crystal & space group & theory & K0 [GPa] \\
\hline
Pd3Pb & Pm-3m & r2SCAN & 146 \\
Hf₂O₆PbSr & #31 & r2SCAN & 153 \\
MnNiSi₂Ti₂ & #31 & r2SCAN+rVV10 & 161 \\
AsHgNa & #216 & r2SCAN+rVV10 & 46 \\
MoB2O6 & Cm & r2SCAN & 22 \\
Cu₂FeKO₉V₂ & #63 & r2SCAN+U & 44 \\
Fe₅Mg₃Mo₄O₁₆ & #2 & r2SCAN+U & 179 \\
Cl₂Cs₂I₄Te & #12 & r2SCAN & 9 \\
Mn2VGa & Fm-3m & PBEsol & 217 \\
AgPd₃Se & #205 & r2SCAN & 125 \\
Co₄Ge₂MnTi & #166 & r2SCAN & 204 \\
BiIrO₆PtRh & #5 & r2SCAN & 116 \\